crystal & case & functional & remark & result \\
\hline
Ga2O3 in the amorphous phase & O atom (neighbours Ga at 1.89 Å (which has 5 O), Ga at 2.05 Å (5 O), Ga at 2.07 Å (4 O), Ga at 2.16 Å (5 O); 3.45 Å from the defect) at an O vacancy (charge +2; the missing O was bonded to 3 Ga; nearest metals Ga at 2.4 Å, Ga at 2.5 Å, Ga at 2.6 Å, Ga at 3.5 Å and Ga at 3.5 Å) & HSE06 ΔSCF on r2SCAN geometries & not checked against measurements; a learned potential made the glass; includes a lasting rearrangement of the glass; without the cell's charged background, about 0.2 eV higher per unit of positive charge & O 1s XPS binding energy shift vs. the mean over O atoms in the defect-free film 0.01 eV \\
NH2/NH-terminated β-Si3N4(0001) (6.0 NH2 nm⁻², 6.0 NH nm⁻²) & band of the twist of NH2 bonded to two Si (mixed with the Mo-N stretch of N bonded to Mo and Si; Si-N stretch of N bonded to Mo and Si; the lower in wavenumber of 2 such; one mode per cell) at the reacting site after the step N-MoF5* + NH3 → N-MoF4(NH2)* + HF (earlier: MoF6 binds at N-H and loses F as HF; one surface proton had also moved), 1.5 nm² cell & GGA-PBEsol & such values missed their lab check in r2SCAN+rVV10; the product may have lower forms & harmonic vibrational frequency 1061 1/cm \\
single gas-phase pair of neutral F and Si atoms & lowest electronic state found, spin-unrestricted & scalar-relativistic r2SCAN & - & difference between the numbers of majority- and minority-spin electrons at 1.4 Å 1 \\
oxidative attack by aqueous H2O2 on the Ge–H bond of the Ge model cluster Ge(GeH3)(OH)2-H & 3 further explicit waters, etchant at 1 mol/L, one-step oxidation & r2SCAN-D4/SMD//B3LYP-D4 & this method missed its lab check; the change with temperature is unreliable; B3LYP-D4 and ωB97M-V disagree, so the saddle may be misplaced; ωB97M-V's barriers for Ge and SiGe are far above those from measured etch rates & log10(k_Eyring/s⁻¹) per bond at 80 °C with 1 mol/L etchant -0.9 \\
native copper oxide modeled as Cu2O(100) with 5.6 bridging OH nm⁻² & pyridine adsorbed, 1.43 nm² cell & r2SCAN+rVV10 & not checked against measurements & adsorption energy for molecular (undissociated) adsorption, negative if favorable -0.77 eV \\
low quartz (silica) & Sc at the Si position, net spin 1 μB at charge 0 and 0 μB at charge -1 & HISS & this method missed its lab check & E(0/-) - E_VBM 2.07 eV; E_CBM - E(0/-) 6.90 eV \\
ligand redistribution TaI5(g) + BH3(g) → TaHI4(g) + BH2I(g) & - & collision-limit rate theory on CCSD(T)//ωB97X-D3(BJ) & not checked against measurements; no saddle was found, and the real rate may be far lower; one step's saddle wasn't found in DFT & upper bound on log10 k_HPL at 100 °C (k in cm³/molecule/s) -11.7; upper bound on log10 k_HPL at 200 °C (k in cm³/molecule/s) -10.9; upper bound on log10 k_HPL at 300 °C (k in cm³/molecule/s) -10.3; upper bound on log10 k_HPL at 400 °C (k in cm³/molecule/s) -9.9 \\
amorphous In-Ga-Zn oxide (In:Ga:Zn = 3:1:2) & O atom (bonded to 1 In, 1 Ga and 1 Zn at 1.83 to 2.10 Å), defect-free, quenched sample 1 & LAK on r2SCAN geometries & such values missed their lab check; a learned potential made the glass & C_Q(¹⁷O) 5.21 MHz \\
free-standing HfO2 slab (parent phase: non-polar orthorhombic Pbcn, orientation: (111), cation layers: 2) & indexed on a 4.9 × 5.7 × 5.2 Å cell, bare & r2SCAN+rVV10 & this method missed its lab check & percent change in the distance between cation planes 1 and 2 with respect to the bulk (counting inward from each surface and averaging the two) -0.5 % \\
Si-Ge bond breaking by HF2⁻(aq) in SiGe modeled as a Si(GeH3)F2-GeH3 cluster & 3 further explicit waters, etchant at 1 mol/L, an alternative to the lowest path found, associative path & ωB97M-V/C-PCM//B3LYP-D4 & this method missed its lab check; ωB97M-V's barriers for Ge and SiGe are far above those from measured etch rates & effective activation Gibbs energy at 25 °C (maximum rise above the lowest preceding minimum, reactants included) 33.8 kJ/mol \\
Al(C2H5)Cl2 adsorbed on the Al-terminated Al3Ta(110) surface & - & detailed balance with unit sticking on rev-vdW-DF2 & this method missed its lab check on binding energies & lg(k_des/s⁻¹) at T = 200 °C -3.6; lg(k_des/s⁻¹) at T = 300 °C 0.1; lg(k_des/s⁻¹) at T = 400 °C 2.7 \\
the gas-phase dissociative electron attachment e⁻ + Sn(OMe)4 → Sn(OMe)3⁻ + OCH3 & - & ωB97M-V//ωB97X-D3(BJ) & not checked against measurements & thermodynamic energy threshold E_thr at 0 K -0.08 eV \\